First-principles data

PBE+D3(BJ) gives rhombohedral WS₂ a unit-cell edge length a of 3.157 Å and a cell length c of 18.10 Å. Experimentally, it has a = 3.16, c = 18.45 Å (3R). GGA-PBE predicts that GaAl3P2As2 [Pm] has a unit-cell edge length a of 5.609 Å, a b-axis lattice constant of 3.975 Å and a cell length c of 7.955 Å. GGA-PBE predicts that Sb substituting for W in WMo3N4 [P-3m1] (1 in 4) has a unit-cell edge length a of 2.873 Å, a cell length c of 11.65 Å, an average bond length at the dopant site (6 nearest neighbors) of 2.410 Å and a relative change in volume per atom of 2.577 %. LDA predicts that delta-AuSn [P63/mmc] has a unit-cell edge length a of 4.299 Å and a cell length c of 5.505 Å. When it is measured, a = 4.323, c = 5.523 Å (NiAs (B8) type, powder, X-ray diffraction). GGA-PBEsol predicts that the cobalt hafnium silicide Co₂HfSi₂ [No. 139] has a unit-cell edge length a of 3.689 Å, a cell length c of 9.524 Å, a density ρ of 9.035 g/cm³, a mean nearest-neighbour distance of 2.342 Å and a shortest interatomic distance of 2.214 Å. GGA-PBE gives Cd₄S₃Se [No. 8] a unit-cell edge length a of 15.62 Å, a b-axis lattice constant of 4.234 Å, a cell length c of 7.332 Å, a density ρ of 4.843 g/cm³, a mean nearest-neighbour distance of 2.576 Å and a conventional unit cell angle β of 118.0 °. GGA-PBEsol gives Ge substituting for Ga (site 1 of 3) in InGa3O6 [R3] (1 in 12) a unit-cell edge length a of 5.159 Å, a cell length c of 13.73 Å, an average bond length at the dopant site (6 nearest neighbors) of 1.967 Å and a relative change in volume per atom of 1.125 %. PBE+D3(BJ) predicts that Sn₄S₅Se₃ [No. 156] has a unit-cell edge length a of 3.729 Å and a cell length c of 23.64 Å.